DFT (r2SCAN) gives YPt2Zn3 (P6/mmm) a Fermi-level DOS including spin-orbit effects of 0.45 per eV per atom and a cohesive energy with SOC of 3.92 eV/atom.

DFT (r2SCAN) gives Sr2Au4Ge3Bi (P-4m2) a Fermi-level DOS including spin-orbit effects of 0.40 per eV per atom.

DFT (r2SCAN) gives InZn4Pt5 (P4/mmm) a Fermi-level DOS including spin-orbit effects of 0.22 per eV per atom.

DFT (r2SCAN) predicts that In5Ir (Pmma) has a Fermi-level DOS including spin-orbit effects of 0.33 per eV per atom.

DFT (r2SCAN) gives AgPd6Sb (P4/mmm) a Fermi-level DOS including spin-orbit effects of 0.73 per eV per atom.

DFT (r2SCAN) gives Al3WSc2 (P63/mmc) a Fermi-level DOS including spin-orbit effects of 0.50 per eV per atom and a cohesive energy with SOC of 4.74 eV/atom.

DFT (r2SCAN) predicts that ZnAgCuHf (F-43m) has a Fermi-level DOS including spin-orbit effects of 0.34 per eV per atom.

DFT (r2SCAN) predicts that GaPtRhLi (F-43m) has a Fermi-level DOS including spin-orbit effects of 0.27 per eV per atom.

r2SCAN+U predicts that SnFeCaSrO6 (F-43m) has a Fermi-level DOS including spin-orbit effects of 0.14 per eV per atom.

DFT (r2SCAN) gives Sc5Hf2Zr5 (P-1) a Fermi-level DOS including spin-orbit effects of 1.15 per eV per atom and a cohesive energy with SOC of 4.96 eV/atom.

DFT (r2SCAN) gives BaAu4Al4 (P42/nmc) a Fermi-level DOS including spin-orbit effects of 0.40 per eV per atom.

DFT (r2SCAN) predicts that Ir4Mg8Sr (I4/mmm) has a Fermi-level DOS including spin-orbit effects of 0.54 per eV per atom.

r2SCAN+rVV10 predicts that UTe2Br (C2/m) has a Fermi-level DOS including spin-orbit effects of 0.37 per eV per atom.

DFT (r2SCAN) gives SnIrRuMg (F-43m) a Fermi-level DOS including spin-orbit effects of 0.29 per eV per atom.

DFT (r2SCAN) predicts that LiPtCd2 (Fm-3m) has a Fermi-level DOS including spin-orbit effects of 0.31 per eV per atom.

DFT (r2SCAN) gives Pt4Fe3W2 (C2/m) a Fermi-level DOS including spin-orbit effects of 0.40 per eV per atom and a cohesive energy with SOC of 5.69 eV/atom.

r2SCAN+rVV10 gives Bi4Rh2Ba3 (C2/m) a Fermi-level DOS including spin-orbit effects of 0.48 per eV per atom.

DFT (r2SCAN) gives InPt3Mg2 (P-3m1) a Fermi-level DOS including spin-orbit effects of 0.37 per eV per atom.

r2SCAN+rVV10 gives ScY3Ba3Te8 (R-3m) a Fermi-level DOS including spin-orbit effects of 0.34 per eV per atom.

DFT (r2SCAN) gives ReMgBa2N4 (P21/m) a Fermi-level DOS including spin-orbit effects of 0.43 per eV per atom.

DFT (r2SCAN) gives Hf5Ru6In (Immm) a Fermi-level DOS including spin-orbit effects of 0.23 per eV per atom.

DFT (r2SCAN) gives PtMg4Y (Pmma) a Fermi-level DOS including spin-orbit effects of 0.47 per eV per atom and a cohesive energy with SOC of 3.15 eV/atom.

DFT (r2SCAN) predicts that Sc2Pt9Ag (P4/mmm) has a Fermi-level DOS including spin-orbit effects of 0.94 per eV per atom.

DFT (r2SCAN) predicts that HfMnSb (Pnma) has a Fermi-level DOS including spin-orbit effects of 0.64 per eV per atom.